O5Sn3Te [P2/m] by r²SCAN+rVV10 → volume per atom 16 Å³/atom